Computed values

| Compound | Case | Functional | Remark | Result |
|---|---|---|---|---|
| SiGe etching by aqueous HF₂⁻ plus NH₄⁺ (cluster GeH₂(OH)-SiH₃, Ge-Si bond broken) | direct mechanism with no adduct intermediate, 3 additional explicit waters, preformed etchant complex at 1 mol/L | B3LYP-D4/C-PCM | this method missed its lab check; ωB97M-V's barriers for Ge and SiGe are far above those from measured etch rates | increase in Gibbs energy at 25 °C across the pair of points setting the barrier in ωB97M-V 164.8 kJ/mol |
| third transition state in the aqueous oxidation of the Si-Ge bond of SiH2(OH)-GeH3 (a cluster model of SiGe) by peracetic acid with HF | 3 further explicit waters, etchant at 1 mol/L, its parts already together, multistep oxidation; at this point: Ge-O forms, Si-Ge breaks and O-O breaks | B3LYP-D4/C-PCM | - | Si–Ge(leaving group) distance 2.530 Å; unsigned wavenumber of the imaginary mode 291 1/cm |